Simulation summary

PBE+D3(BJ) run on trigonal YAl2N3 (P-3m1, No. 164) finished: calculated Eg = 1.5 eV
r²SCAN run on tetragonal CsPbClBr2 (P4/mmm, No. 123) (remark: doubtful: it includes the strain energy of another functional's geometry) finished: enthalpy of formation = -1.6 eV/atom
LDA run on MgTiGeO5 (Amm2), +2.4% biaxial strain in the (010) plane, other dimensions held finished: calculated Eg = 2.5 eV
PET-MAD-S 1.6 (machine-learned potential) run on orthorhombic GeSn4C (Imm2, No. 44) finished: bulk modulus B = 60 GPa